Simulation summary

## LiAgGeS3 [P21], biaxially strained by +1% in the (001) plane
PBE results
length of lattice vector a: 6.898 Å
b: 6.436 Å
cell parameter along the c axis: 6.876 Å
calculated density: 3.552 g cm⁻³
average nearest-neighbor distance: 2.311 Å
d_min(Li–first shell): 2.432 Å